Relaxed structures from a DFT study of Co on La's site in La2O3 (P-3m1)

They can include metastable forms, forms that only their symmetry keeps from distorting, and reference structures, such as a clean host or a free molecule. Many lattices were held, and may come from another functional. Learned potentials proposed many of the starting structures, and made any amorphous part.

A supercell with the defect (1 Co, 47 La and 72 O atoms, charge -1, net moment 3 μB), relaxed in HSE06:
120
Lattice="0 13.6321 0 11.8057 -6.816 0 0 -6.816 -12.254" pbc="T T T"
O 4.215 -6.98 -12.161
O 7.898 -6.846 -12.217
O 9.821 -3.433 -12.238
O 1.968 -3.039 -12.179
O 11.526 -0.164 -12.162
O 7.843 -0.03 -12.217
O 0.022 0.058 -12.243
O 3.912 0.059 -12.243
O 5.919 3.384 -12.238
La 11.804 -11.348 -10.785
La 9.84 -7.95 -10.751
La 3.937 -4.532 -10.785
La 5.901 -1.134 -10.751
La 1.968 5.718 -10.808
La 5.903 -7.955 -10.744
La 7.873 -4.581 -10.742
La 11.786 -4.528 -10.736
La 1.968 -1.111 -10.741
La 9.838 -1.139 -10.745
La 7.867 2.235 -10.742
La 3.955 2.289 -10.736
O 1.968 -5.644 -10.162
O 7.913 -9.142 -10.105
O 11.785 -9.079 -10.061
O 5.902 -5.656 -10.058
O 9.846 -5.686 -10.075
O 3.956 -2.263 -10.061
O 7.828 -2.326 -10.104
O 5.894 1.13 -10.075
O 1.967 1.221 -10.068
O 9.839 1.161 -10.058
O 0.029 4.532 -10.063
O 3.906 4.532 -10.063
O 1.968 5.752 -8.362
O 5.916 -7.952 -8.276
O 9.8 -7.963 -8.325
O 7.871 -4.564 -8.286
O 0.004 -4.542 -8.316
O 3.931 -4.542 -8.316
O 11.798 -4.542 -8.261
O 1.968 -1.097 -8.253
O 5.941 -1.147 -8.325
O 9.825 -1.136 -8.277
O 3.942 2.274 -8.261
O 7.87 2.252 -8.286
La 11.784 -9.071 -7.662
La 5.89 -5.675 -7.652
La 3.957 -2.255 -7.662
La 7.877 -2.299 -7.658
La 9.851 1.141 -7.652
La 7.864 4.517 -7.658
La 0.037 4.574 -7.668
La 3.898 4.574 -7.668
La 1.968 7.987 -7.675
La 9.838 -5.71 -7.639
La 5.903 1.106 -7.639
La 1.967 1.169 -7.645
O 11.666 -6.878 -6.188
O 4.075 -0.062 -6.188
O 1.967 3.571 -6.233
O 7.891 -6.824 -6.077
O 1.968 -3.395 -6.124
O 5.9 -3.401 -6.119
O 9.825 -3.425 -6.089
O 7.85 -0.008 -6.076
O 5.916 3.391 -6.089
O 9.841 3.415 -6.119
O 0.015 6.825 -6.119
O 3.92 6.825 -6.119
La 11.765 -4.52 -4.681
La 1.968 -1.161 -4.688
La 3.976 2.295 -4.681
La 9.824 -7.955 -4.624
La 7.885 -4.56 -4.586
La 3.939 -4.525 -4.598
La 5.917 -1.139 -4.624
La 9.842 -1.141 -4.593
La 7.856 2.256 -4.587
La 11.802 2.291 -4.597
La 1.967 5.709 -4.636
La 5.898 5.675 -4.593
O 1.968 1.151 -4.401
O 3.906 -2.246 -3.96
O 0.005 4.519 -3.964
O 3.93 4.519 -3.964
O 1.967 7.989 -3.959
O 0.03 11.386 -3.96
O 9.872 -5.667 -3.94
O 7.891 -2.291 -3.94
O 5.869 1.149 -3.94
O 9.841 1.136 -3.942
O 7.85 4.525 -3.941
O 5.899 7.951 -3.942
Co 1.968 1.144 -2.325
O 9.869 -1.154 -2.151
O 5.928 -1.15 -2.206
O 1.968 -0.858 -2.217
O 0.234 2.147 -2.21
O 3.701 2.146 -2.21
O 1.968 5.72 -2.23
O 5.872 5.662 -2.151
O 9.812 5.666 -2.206
O -0.001 9.133 -2.168
O 3.936 9.133 -2.168
O 7.904 -4.568 -2.144
O 7.837 2.248 -2.144
La 9.95 -5.699 -1.521
La 7.883 -2.283 -1.523
La 3.897 -2.172 -1.53
La 5.791 1.117 -1.521
La 9.848 1.141 -1.512
La 0.078 4.473 -1.53
La 3.857 4.473 -1.531
La 7.858 4.533 -1.523
La 1.968 7.977 -1.528
La 5.893 7.957 -1.512
La 0.038 11.461 -1.53
O 9.976 -3.481 -0.065
O 5.765 3.335 -0.065
O 1.968 10.38 -0.086
